DFT results

Ti(N(CH3)2)(NH2) on the mixed N/Ti termination of TiN(100)
functional: rev-vdW-DF2
shortest interfacial Ti–N bond, adsorbate Ti to surface N: 1.88 angstrom
d_min(Ti_ads-Ti_surf): 2.87 angstrom
shortest interfacial N–Ti bond, adsorbate N to surface Ti: 2.26 angstrom
d_max(Ti-N) within the adsorbate: 2.07 angstrom
C–N bond length in the adsorbate: 1.47 angstrom

reaction Mo(acac)3(g) + 0.4688 AlH3(N(CH3)3)(g) → Mo(s) + 0.4688 AlH3(g) + 51/16 CH2CCHCCH(g) + 0.4688 HCN(g) + 6 H2O(g), acac: acetylacetonate
functional: RPBE//rev-vdW-DF2
remark: this method missed its lab check, putting depositions too far uphill
electronic reaction energy ΔEr: 12.96 eV
reaction Gibbs energy at 200 °C with all gaseous species at partial pressures of 1 bar: 5.08 eV
reaction Gibbs energy at 300 °C with all gaseous species at partial pressures of 1 bar: 3.59 eV
reaction Gibbs energy at 400 °C with all gaseous species at partial pressures of 1 bar: 2.12 eV

the gas-phase ligand exchange IrF6 + SiH3N(CH3)2 → Ir(N(CH3)2)F5 + SiH3F
functional: ωB97M-V//ωB97X-D3(BJ)
Eckart tunneling factor at the highest transition state (100 °C, quartet path): 1
Eckart tunneling factor at the highest transition state (200 °C, quartet path): 1
Eckart tunneling factor at the highest transition state (300 °C, quartet path): 1
Eckart tunneling factor at the highest transition state (400 °C, quartet path): 1

stack of α-In2Se3 (fourfold side down), α-In2Se3 (fourfold side up) and α-In2Se3 (fourfold side down) (bottom to top) in AbBcA BcAaB AbBcA stacking, stacking written from the bottom layer up, anion sites capitalized
functional: HSE06 on r2SCAN+rVV10 geometries
remark: not checked against measurements
average electrostatic potential at the atoms of layer 2 relative to those of layer 1 (layers numbered from the bottom): 6.4 mV
average electrostatic potential at the atoms of layer 3 relative to those of layer 2 (layers numbered from the bottom): -12.5 mV

gas-phase ion-pair formation e⁻ + GeMeI3 → GeI3⁻ + CH3⁺ + e⁻
functional: CCSD(T)//ωB97X-D3(BJ)
remark: not checked against measurements
reaction threshold energy from thermochemistry at 0 K: 9.05 eV

F on O's site in amorphous Ga-Zn oxide (Ga:Zn = 2:1), at an O site originally bonded to Ga at 1.85 Å, Ga at 2.03 Å, Zn at 2.12 Å, Zn at 2.15 Å, Fermi level at the conduction band minimum, against ½F2 and ½O2
functional: DD-PBE0
remark: a learned potential made the glass; not checked against measurements; one site in one model; includes a lasting rearrangement of the glass
charged-state formation energy (q = -1): 0.05 eV

thermal ALD of MoSi2 on Si-terminated tetragonal MoSi2(112) from Mo(PF3)6, then Si3H8, doses: 10 Pa for 2 s then 100 Pa for 10 s, with 5 s purges
functional: a mean-field microkinetic model on RPBE//rev-vdW-DF2 (worse than guessing on published processes)
remark: this model missed its lab check; saturation is unsure, as dense layers rebuild the surface; no growth of MoSi2; that may be false, as this functional puts deposition too far uphill
net growth per cycle (GPC) of Mo at 100 °C: 0.00 atoms/nm²
net growth per cycle (GPC) of Si at 100 °C: 0.00 atoms/nm²
net growth per cycle (GPC) of Mo at 200 °C: 0.00 atoms/nm²
net growth per cycle (GPC) of Si at 200 °C: 0.00 atoms/nm²
net growth per cycle (GPC) of Mo at 300 °C: 0.00 atoms/nm²
net growth per cycle (GPC) of Si at 300 °C: 0.00 atoms/nm²

aqueous complexation of [Ge(OH)4] by C2H2O4 to produce [Ge(C2O4)(OH)2(H2O)2], ligand, in any protonation state: oxalate
functional: r2SCAN-D4/SMD//B3LYP-D4 with 12 explicit outer waters
remark: not checked against measurements, and ωB97M-V/SMD's mean absolute error on binding constants is 1.8 log units
log K value for the reaction at 25 °C: 4.1

splitting of SiF3–CH3 (a cluster mimicking low-k organosilica) at the Si–C bond by F⁻ in water, associative attack at 1 molar etchant, with 3 more water molecules included explicitly
functional: ωB97M-V/C-PCM//B3LYP-D4
remark: this method missed its lab check
Δ‡G at 25 °C (greatest increase from the reactants or any preceding local minimum, counting those off the path): 124.0 kJ mol⁻¹
log10 k (Eyring, per bond, k in s⁻¹, 25 °C, 1 M etchant): -8.9

bare Ir(111) surface, N atom (bonded to N, and to Ir of the surface) of intact adsorbed N2O, surface concentration Γ = 0.98 nm⁻²
functional: r2SCAN+rVV10
remark: at best metastable, as a reacted form is lower
r(N-N): 1.20 angstrom
nitrogen–iridium bond distance to the surface: 1.98 angstrom
height h above the top non-H atom of the adsorbate-free slab: 2.0 angstrom

the gas-phase reaction TiI3 → TiI2 + I
functional: ωB97M(2)//PBE0-D3(BJ)
bond dissociation enthalpy at 298 K: 285.0 kJ mol⁻¹

gas-phase dissociation Ni(EtCp) → Ni + EtCp
functional: CCSD(T)//ωB97X-D3(BJ)
remark: not checked against measurements
energy required to break the bond at T = 0 K: 3.21 eV